Computed values

PBEsol predicts that LiMgIn (I4mm) has a magnetic moment of 0.00 μB per atom.
r2SCAN+rVV10 gives Na3SnSb2 (Cmmm) a magnetic moment of 0.00 μB per atom.